crystal & space group & theory & DOS at the Fermi level [per eV per atom] \\
\hline
tetragonal Sr2Pd4Zn3Al & P-4m2, No. 115 & DFT-r2SCAN & 0.41 \\
monoclinic Ti4Ta2Al3N3 & C2/c, No. 15 & DFT-r2SCAN & 0.29 \\
orthorhombic Nb3AlN & Cmcm, No. 63 & DFT-r2SCAN & 0.49 \\
SrN2 & C2/c & DFT-r2SCAN & 0.15 \\